Computed values

Compound	Case	Functional	Average distance between the defect H atom and 3 neighboring W atoms [Å]
2H-WSe<sub>2</sub>	(Mo<sub>W</sub> + H<sub>i</sub>) complex, 2H polytype, lattice fixed to experiment, defect charge +1, point group Cs	PBEsol	1.913